Computed values

the dissociation of adsorbed (CH₃)₂NNH₂ into adsorbed CH₃N(CH₂)NH₂ and H on Mo(110) at an EtCp precoverage of 2.3 nm⁻² (1.75 nm² surface supercell) was studied in optB88-vdW//rev-vdW-DF2 (remark: the same calculation in rev-vdW-DF2 missed its lab check on clean surfaces' barriers; any barrier to entering the layer is left out), where its E_TS relative to the gas-phase reactant equals -0.06 eV.
Within r2SCAN+rVV10//rev-vdW-DF2, Ir(CH₂CHCH₂)(CO)₃_ads → Ir(CH₂CHCH₂)(CO)₂_ads + CO_ads on the Ir(211) slab (areal density of preadsorbed CO = 7.7 nm⁻²) (1.82 nm² surface supercell) (remark: the same calculation in rev-vdW-DF2 missed its lab check on clean surfaces' barriers) is found to have an E_TS relative to the gas-phase reactant of -3.38 eV.
Within rev-vdW-DF2, the reaction Rh(C2H4)2(Cp)* → Rh(C2H4)(Cp)* + C2H4* on Rh(211) precovered with 11.2 H per nm² (1.78 nm² surface supercell) (remark: this method missed its lab check on clean surfaces' barriers; further bonds break past the saddle) is found to have an E_TS relative to the gas-phase reactant of -2.26 eV.
Within rev-vdW-DF2, H₂O* → OH* + H* on Ru(0001) precovered with 9.8 CO/nm² (1.02 nm² surface supercell) (remark: this method missed its lab check on clean surfaces' barriers; any barrier to entering the layer is left out) is found to have an E_TS relative to the gas-phase reactant of 0.28 eV.
Within rev-vdW-DF2, the reaction SiH4* → SiH3* + H* on Si-terminated Mo3Si(110) precovered with 17.7 O per nm² (1.35 nm² cell) (remark: this method missed its lab check on clean surfaces' barriers; the layer has a lower arrangement that the search missed; the surface itself rearranges; the layer rearranges into a lower form than its reference; may include a further rebuilding of the surface; a reactant or product has no intact minimum) is found to have an E_TS relative to the gas-phase reactant of 1.48 eV and a ΔE_TS relative to the clean surface (gas-phase reference for both) of 2.68 eV.